Task: estimate the PET-MAD-S 1.6 (machine-learned potential) result for AsIn3P2 in Imm2.
Answer: shear modulus (VRH average) 27.72 GPa, Young's modulus E in the Hill approximation 72.29 GPa, νH 0.304, empirically estimated Vickers hardness 4.185 GPa, polycrystalline P-wave velocity 4.434 km/s and polycrystalline transverse sound velocity 2.353 km/s

Task: estimate the r2SCAN result for pyrite-type N2Si ((001)-plane biaxial strain: -1.2%) (remark: without LO-TO splitting).
Answer: ω_max(Γ) 1044 cm⁻¹